Computed values

CsRbSn<sub>2</sub>O<sub>3</sub> (C2, No. 5)
functional: r²SCAN
static dielectric constant: 8